Computed values

Task: estimate the vdW-DF3-opt2 result for a (10-10)-oriented surface of Cu5Al (space group P-62m) (thickness t = 11.5 Å).
Answer: electronic DOS in a window of about ±0.2 eV centered on the Fermi energy 0.372 states/eV per atom

Task: estimate the DFT-HSE06 result for a (101)-oriented surface of Mg2Y3Sc (space group P4/mmm) (thickness t = 7.0 Å).
Answer: electronic DOS in a window of about ±0.2 eV centered on the Fermi energy 1.016 states/eV per atom

Task: estimate the DFT (LDA) result for the (100) surface of Sc2PdSi2 (space group P4/mbm) (6.3 Å film).
Answer: electronic DOS in a window of about ±0.2 eV centered on the Fermi energy 0.795 states/eV per atom

Q: What does DFT-HSE06 give for the (001) surface of Pd4Al (space group P213) (9.9 Å film)?
A: The electronic DOS in a window of about ±0.2 eV centered on the Fermi energy is 0.268 states/eV per atom.

Q: What does r²SCAN+SOC give for Ag2In (space group Cmcm)?
A: The electronic DOS in a window of about ±0.2 eV centered on the Fermi energy is 0.263 states/eV per atom.

Q: What does DFT-r2SCAN give for a (110)-oriented surface of CaZr4Zn5 (space group P4/mmm) (thickness t = 4.7 Å)?
A: The electronic DOS in a window of about ±0.2 eV centered on the Fermi energy is 0.983 states/eV per atom.

Task: estimate the vdW-DF2 result for the (10-10) surface of Sc3RuCo2Sn3 (space group P-62m) (19.2 Å film).
Answer: electronic DOS in a window of about ±0.2 eV centered on the Fermi energy 0.699 states/eV per atom, spin polarization ratio near the Fermi energy -1.57 % and maximum atom-resolved spin moment 0.365 Bohr magnetons

Q: What does DFT-PBEsol give for a (110) film of Rb3Bi (about 10 Å thick, with K for the outermost Rb)?
A: The electronic DOS in a window of about ±0.2 eV centered on the Fermi energy is 0.650 states/eV per atom.